## tetragonal Y2Pt4AuSi3 [P-4m2, tetragonal]
DFT-r2SCAN results
maximum ρλ over the transport axes: 19.9 ×10⁻¹⁶ Ω m²

## orthorhombic Sr5LaZn6 [Cmmm, orthorhombic]
DFT-r2SCAN results
maximum ρλ over the transport axes: 28.5 ×10⁻¹⁶ Ω m²